We ran PET-OMAD-S+D3(BJ) (machine-learned potential) on Se at the S position (SeS) in GeS$_{2}$ [P4$_{2}$/nmc, No. 137] (site fraction 1/16) and found that its substitution energy is 0.4 eV. We ran HSE06 hybrid DFT on Cd substituting for In (12-fold site) in YAgIn5 [P4/mmm] (1 in 20) and found that its substitution energy is -0.1 eV. We ran r2SCAN+rVV10 on vanadium at the Mn position in Mn$_{3}$Al$_{9}$Si [P6$_{3}$/mmc, No. 194] (site fraction 1/6) and found that its substitution energy is 0.3 eV. We ran r2SCAN+SOC on Mo at the Nb position ($\mathrm{Mo_{Nb}}$) (site 1 of 3) in Nb$_{3}$V$_{2}$C$_{2}$N$_{3}$ [P3m1, No. 156] (site fraction 1/12) and found that its substitution energy is 0.3 eV. We ran DFT (PBEsol) on Ni at the Al position (NiAl) in NiAs-type AlP (site fraction 1/18) and found that its substitution energy is 0.8 eV. When Ag at the Au position (AgAu) (next to 2 Au and 10 Cu) in Au$_{3}$Cu$_{13}$ [Amm2, No. 38] (site fraction 1/6) is calculated with SOGGA, the substitution energy is 0.4 eV. We ran BLYP on Bi at the Sc position (BiSc) (next to 3 Ge, 10 Sc and 2 Te) in Sc$_{10}$Ge$_{3}$Te$_{3}$ [P$\bar{6}$2m, No. 189] (site fraction 1/20) (remark: doubtful: it includes the strain energy of another functional's geometry) and found that its substitution energy is 1.7 eV. We ran r2SCAN meta-GGA on C at the N position (CN) (site 2 of 2) in B$_{5}$N$_{4}$P [Imm2, No. 44] (site fraction 1/20) and found that its substitution energy is 1.7 eV.